DFT results

With r²SCAN, we obtain for cubic Cd₈Se₇S in No. 216 (temperature: 300, carriers: electrons, doping: 19) a longitudinal elastic constant supplied to AMSET of 73 GPa.
With r²SCAN, we obtain for orthorhombic nickel diantimonide in No. 58 a rigidity modulus of 49 GPa and a tensile modulus of 126 GPa.
With Boltzmann equation in r2SCAN+rVV10, we obtain for orthorhombic TlEr₃Te₂ in No. 71 a mean fractional phonon linewidth ⟨Γ/ω⟩ at T = 300 K from vdW-corrected r²SCAN of 0.7 %.
Calculations on wurtzite-derived Mg₂SbN₃ in No. 36 (temperature: 300) with HSE yield a BTE-predicted c-direction phonon thermal conductivity κ_ph at 300 K in HSE06 of 48.16 W/m·K.
Calculations on monoclinic Sm₄N₂S₃ in No. 12 with Meep, on r2SCAN with the gap of HSE06 yield a wire-grid extinction ratio (ER) at λ = 193 nm of 34.3 dB and an optical transmission through the wire-grid polarizer (WGP) at 193 nm of 25 %.
Calculations on hexagonal gallium sesquisulfide with DD-RSH-CAM with spin-orbit coupling yield an offset of the lowest direct gap above the band gap calculated with DD-RSH-CAM of 0.00 eV.
Calculations on monoclinic germanium(IV) sulfate in No. 15 with a fit to the RPA's screening (on r2SCAN's bands) yield a screening parameter μ of 1.41 Å⁻¹.
With LDA against the same mixture relaxed again, we obtain for AlB2-type MnB2 in P6/mmm (compare: mixture) an energy above the competing phase assemblage in the local-density approximation of 113 meV/atom.
Calculations on tetragonal Zn₂AsI in No. 122 (temperature: 300) with GGA-PBEsol yield a phonon contribution to the thermal conductivity along c at 300 K (Peierls–Boltzmann equation, GGA-PBEsol) of 1.51 W/m·K.
Calculations on orthorhombic lanthanum gallate with r²SCAN yield a lattice contribution to the thermal conductivity at 300 K, maximized over direction (Boltzmann equation, r2SCAN functional) of 5.42 W/m·K.
Calculations on the (105) surface of PbBi2Nb2O9 in I4/mmm (another cut) with r²SCAN yield a surface energy of 0.9 J/m2.
With r2SCAN+rVV10, we obtain for trigonal copper barium tin sulfide in No. 152 a net magnetization of 0.0 μB per atom.
With r²SCAN, we obtain for orthorhombic Sc₂SiS in No. 63 a rigidity modulus of 71 GPa and a tensile modulus of 173 GPa.
As measured, Bi (R-3m) has a work function of 4.23 eV (photoelectric). With r2SCAN+rVV10, we obtain for the (001) surface of Bi in C2/m a work function of 4.0 eV.
With r2SCAN+rVV10, we obtain for hexagonal Y2O2S in P-3m1 a lattice contribution to the thermal conductivity at 300 K, maximized over direction (Boltzmann equation, r2SCAN functional) of 19.48 W/m·K.
Calculations on rhombohedral Sc₃Ti₅N₈ in No. 166 with r²SCAN yield an electron-phonon resistivity at 300 K of 23 μΩ cm.
Calculations on SrPdTl2 in Cmcm with r²SCAN yield a net magnetization of 0.0 μB per atom.
Calculations on tetragonal Zn₂TeSe in No. 115 with r2SCAN+rVV10 yield a κ_ph,a (300 K, r2SCAN BTE) of 13.47 W/m·K, a κ_L along b at 300 K (r2SCAN, phonon BTE) of 13.47 W/m·K, a phonon thermal conductivity along the c axis at 300 K from r2SCAN Boltzmann transport calculations of 12.38 W/m·K, a κ-weighted median phonon MFP (r2SCAN, BTE, 300 K) of 147.9 nm, an isotope-pure κ_ph at T = 300 K, averaged over directions (BTE, r2SCAN) of 13.61 W/m·K and a 4-phonon to total scattering rate ratio for heat-carrying modes (phonon BTE, r2SCAN, 300 K) of 17.4 %.
With Boltzmann equation in r2SCAN+rVV10, we obtain for pyrite-type MgTe2 in Pa-3 a coherence fraction κ_C/(κ_P + κ_C) at 300 K from r2SCAN BTE calculations of 2.22 %, a highest-to-lowest directional ratio of lattice thermal conductivity κ_l at 300 K obtained by solving the BTE with r2SCAN force constants of 1.00, a minimum over directions of the lattice thermal conductivity κ_l at 300 K from r2SCAN Boltzmann transport of 4.39 W/m·K, a mean phonon Γ/ω at 300 K (r2SCAN BTE) of 1.38 % and a direction-averaged lattice thermal conductivity κ_L at 300 K from dispersion-corrected r2SCAN of 4.39 W/m·K.
Calculations on orthorhombic MgAlCrO₄ in No. 74 (temperature: 300) with Boltzmann equation in PET-OMat, on a structure that the potential relaxed and DFT didn't yield an avg. phonon linewidth/frequency (300 K, BTE, ML potential) of 0.65 %, a fractional contribution of the wave-like channel to κ_ph at T = 300 K from the BTE using a machine-learning potential (MLP) of 1.55 %, a relative contribution of four-phonon processes to the scattering of heat-carrying modes at 300 K, from the Boltzmann transport equation with a machine-learned potential of 2.6 % and a cutoff MFP giving half of the total lattice thermal conductivity at 300 K by the BTE with a machine-learned force field of 113.8 nm.
Calculations on tetragonal Ba₈HfTi₇O₂₄ in No. 107 with r2SCANh (remark: without LO-TO splitting) yield a highest-frequency Γ mode without LO–TO splitting of 818 cm-1.
Calculations on Sc2In4O9 in P-3c1 with HSE yield a V/N of 12 Å3/atom.
Calculations on orthorhombic YPdGa₂ in No. 63 with r²SCAN yield a V/N of 18 Å3/atom.
With r²SCAN, we obtain for monoclinic MgGa₂SnN₄ in No. 7 an incompressibility of 163 GPa.
With HSE, we obtain for Pb2O(SO4) in C2/m a net magnetization of 0.0 μB per atom.
Calculations on NaCl-type barium polonide with r2SCAN+rVV10 yield a net magnetization of 0.0 μB per atom.
With HSE06+D3, we obtain for orthorhombic tribromofluoromethane in No. 62 a net magnetization of 0.0 μB per atom.
With r²SCAN, we obtain for Co3Ge2Si in P1 a √⟨v_F²⟩ of 1.39 10⁵ m/s, an intraband plasma frequency for a-axis polarisation of 0.93 eV, an intraband plasma frequency for b-axis polarisation of 0.93 eV and an intraband plasma frequency for c-axis polarisation of 0.90 eV.
Calculations on SmMnSi2 in Cmcm with r²SCAN yield a ΔH_f of -0.7 eV atom⁻¹.
Calculations on tetragonal Zr₅Ge₄ in No. 92 with r²SCAN yield a net magnetization of 0.0 μB per atom.
Calculations on monoclinic ZnNi₂O₃(O₂) in No. 12 with r²SCAN (remark: the magnetic order is undecided) yield a net magnetization of 0.2 μB per atom.
Calculations on the monoclinic Na₃Mg₂SbS₆(010) surface in No. 12 with r²SCAN yield a surface energy of 0.5 J/m2.